Calculated properties

According to r²SCAN, Ga5Mn2Ti in #139 has a formation enthalpy of -0.3 eV/atom. At the r²SCAN level, AlRh8Mg4Si3 in #221 shows a formation enthalpy of -0.8 eV/atom. At the HSE level, Bi5Y6Te in #12 (remark: doubtful: it includes the strain energy of another functional's geometry) shows a formation enthalpy of -1.2 eV/atom. At the HSE level, AlLuMgO4 in #160 shows a formation enthalpy of -3.2 eV/atom. According to GGA-PBEsol, YCuBi2 in P4/nmm has a formation enthalpy of -0.5 eV/atom. According to HSE, Sn2ZrHfS8 in #119 has a formation enthalpy of -0.9 eV/atom. At the vdW-DF-cx level, RhTiSi in #62 shows a formation enthalpy of -1.0 eV/atom. At the rVV10 level, TaW3Se7Te in P3m1 shows a formation enthalpy of -0.4 eV/atom. At the DFT-LDA level, Sn4GeTe5 in #166 (remark: doubtful: it includes the strain energy of another functional's geometry) shows a formation enthalpy of -0.2 eV/atom. According to GGA-PBEsol, Y2Ba2SbAs in #63 has a formation enthalpy of -0.9 eV/atom. At the GGA-PBEsol level, InNa3Sb2 in #14 shows a formation enthalpy of -0.4 eV/atom. At the mBEEF level, MnPtRhPd6 in Cm (remark: not the ground state; doubtful: it includes the strain energy of another functional's geometry) shows a formation enthalpy of -0.2 eV/atom. According to HSE, In4Au4TeSe7 in #6 has a formation enthalpy of -0.5 eV/atom. According to MACE-MPA-0+D3(BJ) (machine-learned potential), GaZn2NaO4 in #121 has a formation enthalpy of -1.8 eV/atom. At the mBEEF level, Zr4PdAg in P4/mmm (remark: doubtful: it includes the strain energy of another functional's geometry) shows a formation enthalpy of -0.4 eV/atom. According to GGA-PBEsol, Ba2SiSSe3 in P21/m has a formation enthalpy of -1.5 eV/atom.